First-principles data

At the N12-SX level, a two-dimensional structure of HgVO3 (No. 2) (2 layers) shows an EA of 5.06 eV.

At the PBEsol+DMFT level, Fe8Co2Pd4CuNi (I4/mmm) shows a calculated bandgap of 0.00 eV.

At the LDA level, Sc2SeSTe (No. 8) (remark: doubtful: it includes the strain energy of another functional's geometry) shows an E_f of -1.70 eV per atom.

At the r2SCAN level, C substituting for O in alpha-cristobalite SiO2 (P41212) (3.12% C) shows a total spin magnetic moment of the cell of 2 μB and a highest spin magnetic moment among all atomic sites of 1.036 μB.

At the r2SCAN+D3(BJ)-ATM level, the (010) surface of MgRhSi2 (Cmcm) (17.9 Å film) shows an electronic density of states near the Fermi level (within about 0.2 eV) of 0.225 states/eV per atom.

At the optB88-vdW level, a (1 0 1)-oriented surface of Ti5Ru4Rh (No. 123) (12.0 Å film) (remark: doubtful: it includes the strain energy of another functional's geometry) shows a specific surface energy of 2.92 J m-2.

At the r2SCAN-L level, Ge on the Si site (Ge(Si)) in Ti4AuSiN2 (No. 187) (1 in 4) shows an electronic density of states near the Fermi level (within about 0.4 eV) of 0.537 states/eV per atom.

At the TM level, Au on the Mg site (Au(Mg)) (site 5 of 5) in Mg5In (No. 5) (1 in 50) shows an electronic density of states near the Fermi level (within about 0.4 eV) of 0.403 states/eV per atom.

According to OFR2, a (1 0 0)-oriented surface of ScNiP (No. 62) (12.5 Å film) has an electronic density of states near the Fermi level (within about 0.2 eV) of 0.477 states/eV per atom.

At the r2SCAN level, Mg on the Cd site (Mg(Cd)) (site 4 of 4) in Cd2HgTe3 (No. 156) (1 in 12) shows a calculated largest energy gap near the Fermi level of 0.425 eV and a calculated E_gap (HOMO-LUMO) of 0.425 eV.

At the HISS level, H on the O site (H(O)) (4-fold site) in CaSc2MoO6 (No. 146) (1 in 24) shows a calculated E_gap (HOMO-LUMO) of 2.594 eV, a total spin magnetic moment of the cell of 9 μB and a highest spin magnetic moment among all atomic sites of 1.929 μB.

At the PBEsol level, a (1 0 0)-oriented surface of RuCu5 (No. 12) (7.7 Å film) shows a specific surface energy of 1.90 J m-2.

According to BEEF-vdW, the (10-10) surface of ZrTi5 (P-62m) (13.3 Å film) has a work function φ of 3.41 eV.

According to r2SCAN+rVV10, a (1 1 0)-oriented surface of MgScNiCu (No. 216) (6.6 Å film) has a work function φ of 3.88 eV.

According to rMS-RPBEl, a neutral missing Se atom (V(Se)) (site 4 of 6) in Hg4SiSe6 (No. 9) (44-atom cell, from the pure elements) (remark: doubtful: it includes the strain energy of another functional's geometry) has an E_f of 0.52 eV.

At the HSE06 level, P on the Sb site (P(Sb)) in Ga3As2Sb (No. 115) (1 in 4) shows a calculated largest energy gap near the Fermi level of 0.992 eV and a calculated E_gap (HOMO-LUMO) of 0.992 eV.